| compound | symmetry | method | calculated band gap [eV] |
|---|---|---|---|
| Ti3Ge | Pm-3m | DFT (r2SCAN) | 0.0 |
| orthorhombic BaSbO(BO3) | Pnma, #62 | hybrid DFT (HSE06) | 4.8 |